* LaHfO2(AsO4) (Pbcn): r²SCAN+rVV10 magnetization M 0.00 μB per atom